Simulation summary

Q: What does r2SCAN give for MgPt9Sb2 (P4/mmm)?
A: The elastic stiffness constant C<sub>11</sub> is 269 GPa, the elastic stiffness constant C<sub>12</sub> is 179 GPa, the elastic stiffness constant C<sub>13</sub> is 178 GPa, the elastic stiffness constant C<sub>33</sub> is 245 GPa, the elastic stiffness constant C<sub>44</sub> is 62.9 GPa and the elastic stiffness constant C<sub>66</sub> is 69.4 GPa.

Q: What does r2SCAN give for Pb<sub>5</sub>ZnGa<sub>6</sub>S<sub>15</sub> (Ama2, No. 40)?
A: The electron band mass is 1.40 m_e.